Computed values

* pristine ruthenium (0001) substrate, surface Ru atom (bonded to 9 Ru, and to 2 C and Mo of the adsorbate; 0.2 Å above the adsorbate-free surface's top heavy atom; one of 2 alike) beside intact adsorbed Mo(C6H6)2, coverage = 0.99/nm2: r²SCAN+rVV10 (remark: partly dissociated, with a bond stretched by over 18%; at best metastable, as a reacted form is lower) minimum Ru–Ru bond length 2.65 Å, longest Ru-Ru bond distance 2.78 Å, shortest Ru–C bond length to the adsorbate 2.14 Å, Ru-C bond length to adsorbate (max) 2.18 Å, r(Ru_surf–Mo_ads) 2.94 Å